Calculations on ScZrSnN (P-6m2, #187) with DFT-PBEsol yield a DOS within ~0.2 eV of E_F of 0.356 states/eV per atom.
Calculations on InSCl (R3m) with PET-MAD-S 1.6+D3(BJ) (machine-learned potential) yield a compression modulus of 25 GPa.
Calculations on Mn4Fe2GaGe (Pmmm) with vdW-DF-cx yield a net magnetic moment μ of 1.41 μ_B/atom.
With r²SCAN+D3(BJ), we obtain for SbBPAs (R3m, #160) a DOS within ~0.2 eV of E_F of 0.215 states/eV per atom and a Fermi velocity averaged over the Fermi surface of 13.62 10⁵ m/s.
With DFT-PBEsol, we obtain for ordered PbSe0.75Te0.25 (R3m, #160) a CBM effective mass of 0.34 m_0.
With evGW0@r²SCAN, we obtain for S (Pnnm, #58) ((010) plane strained biaxially by +1.6%) a calculated E_g of 3.88 eV. When unstrained S (Fddd) is measured, the band gap is 2.5 eV.
With AM05, we obtain for NaFe2Sb2 (I4/mmm, #139) a net magnetic moment μ of 0.83 μ_B/atom.
Calculations on Nb3W6Ta2Mo (Immm, #71) (3 GPa) with TASK yield a DOS within ~0.4 eV of E_F of 0.531 states/eV per atom.
Calculations on fluorite-type SnO2 (Fm-3m, #225) with HSE06+BSE yield a refractive index at 589 nm including excitonic effects of 2.323. Experimentally, SnO2 (P42/mnm) has a refractive index of 2 (at 589 nm).
Calculations on CoPd2 (Immm, #71) with DFT-PBEsol (remark: without LO-TO splitting) yield a highest Γ-point phonon frequency of 228 cm⁻¹.
Calculations on ZrGa12 (Fm-3m, #225) with DFT-PBEsol yield a min. optical phonon freq. at Γ (imag. as negative) of -84.94 cm⁻¹.
With r²SCAN+D3(BJ), we obtain for Hf2VS2Se4 (Cm) a DOS within ~0.2 eV of E_F of 0.365 states/eV per atom, a spin polarisation near the Fermi level of 67.04 % and a largest on-site spin moment of 1.371 Bohr magnetons.
With DFT (LDA), we obtain for Te2Se (R3m, #160) ((0001) plane strained biaxially by -1.2%) a calculated E_g of 0.46 eV.
Calculations on Na2PdNiO4 (P2/m, #10) (all spins aligned parallel) with DFT-PBEsol yield a cell volume per atom of 10.5 Å3/atom.
Calculations on Pb3Sn2SSe4 (R3m, #160) ((0001)-plane biaxial strain: -4.5%, cell clamped out of plane) with hybrid DFT (HSE06) yield a calculated E_g of 0.00 eV.
With DFT-PBEsol, we obtain for Pt2PbGe2 (P63/mmc) a C33 of 191.6 GPa, a C44 of 40.64 GPa, a Poisson's ratio ν_H in the Hill approximation of 0.368, a longitudinal sound velocity v_l (polycrystalline) of 3.631 km s⁻¹, a polycrystalline shear wave velocity of 1.657 km s⁻¹ and a Debye temperature from elastic constants of 206.5 K.